Calculations on a VIr₃ contact to 4H-SiC (0001̄) with r2SCAN with HSE06 band edges (remark: this method failed its lab check) yield a ΦBn of 2.52 eV and a ΦBp of 0.61 eV.
Calculations on LaPt₂ (111) (Fd3̄m)/iridium trifluoride (011̄2) (R3̄c) with r2SCAN+rVV10 with HSE06 band edges (remark: this method failed a lab check: a barrier's change between two metals on one substrate) yield a ΦBn of 2.37 eV and a ΦBp of 0.86 eV.